KGaGe (P6_3/mmc, No. 194), element: K; r2SCAN+rVV10, harmonic; square root of the one-axis MSD of potassium atoms at 298 K calculated with the r²SCAN functional 0.140 angstrom